Calculated properties

Crystal & Symmetry & Functional & Calculated band gap E_g [eV] & measured \\
\hline
Cu₂TaS₄ & #121 & r2SCAN+D4 & 0.00 & - \\
boron trioxide (B₂O₃) & #167 & HSE & 6.73 & B2O3 (α, hexagonal, P3121): band gap 9.0 eV \\
CuZn₆AlSe₈ & #216 & HSE & 1.69 & - \\
GdMoN3 & C2/c & r²SCAN & 2.22 & - \\
Sn₁₂Ge₄Si & #227 & HSE & 0.68 & - \\
ScAl₂Te₄ & #186 & HSE & 0.00 & - \\
Mg₃ZnO₄ & #65 & evGW0 & 5.86 & - \\
GdAg24Al7F48 & P-1 & HSE & 3.22 & - \\
Ca4CuB3N6 & Im-3m & r2SCAN+rVV10 & 0.79 & - \\
BaHfSe₃ & #62 & DD-r2SCANH with spin-orbit coupling & 1.35 & - \\
Cd₃Sn₂TeI₄Br₄ & #164 & DD-r2SCANH with spin-orbit coupling & 1.18 & - \\
Li16V3S11 & R-3m & HSE & 2.90 & - \\
Ce₈BiTh₃O₂₄ & #164 & HSE & 0.78 & - \\
La₃BiO₆ & #206 & HSEsol & 3.41 & - \\
Be₇Si₁₁C₄N₁₄ & #26 & HSE & 5.02 & - \\
LaCu₃Ti₄O₁₂ & #71 & HSE & 0.55 & - \\
lithium titanyl arsenate (LiTiO(AsO₄)) & #62 & DD-r2SCANH with spin-orbit coupling & 6.49 & - \\
cadmium germanium nitride (CdGeN₂) & #122 & DD-r2SCANH with spin-orbit coupling & 2.29 & - \\
MgW₄O₁₂ & #1 & r2SCAN+U & 0.72 & - \\
CaN₇ & #166 & HSE & 0.00 & - \\
MgAl₄N₄ & #166 & HSE & 1.61 & - \\
Ge₂SiO₆ & #136 & HSE & 4.82 & - \\
GaCH₃Te & #149 & HSE & 2.16 & - \\
perovskite YGaO₃ & #62 & HSE & 5.83 & - \\
SnGeF₈ & #12 & HSE & 6.44 & - \\
K₂HgTiTe₄ & #121 & HSE & 2.03 & - \\
copper aluminum telluride (CuAlTe₂) & #122 & HSE & 2.21 & band gap 2.06 eV (approximate) \\
Ti₃TaN₄ & #221 & r²SCAN & 0.00 & - \\
ZrNiGe & #189 & r2SCAN+rVV10 & 0.00 & - \\
Ni4Ge3As & Pm & GGA-PBEsol & 0.00 & - \\
SnSbTeSeI & P321 & HSE & 0.89 & - \\
Sc4InN5 & R-3m & HSE & 1.48 & - \\